Simulation summary

At the DFT-PBEsol level, cubic PtZnAl in No. 216 shows a heat of formation of -0.6 eV per atom.

At the DFT-PBE level, orthorhombic Cd2Nb in No. 70 (in the unit cell of Mg2Nb) shows a DOS within ~0.4 eV of E_F of 0.702 states/eV per atom.

At the PET-MAD-S 1.6 (machine-learned potential) level, hexagonal TaSiC2 in No. 186 shows a lowest Γ-point phonon frequency excluding acoustic modes (imaginary reported as negative) of 71.01 cm⁻¹.

According to DFT-PBEsol, monoclinic Sr2RuSnO6 in No. 12 (+1.5% [010]/[001] shear strain) has a mean distance to the closest neighbouring atom of 2.093 Å, a shortest Sn–neighbor distance in the first coordination shell of 2.055 Å and a maximum distance from Sn to its first-shell neighbors of 2.075 Å.